Calculated properties

Within LDA, C₆H₇NSe₃ (P2₁/m, no. 11) is found to have an electron band mass of 1.89 m₀.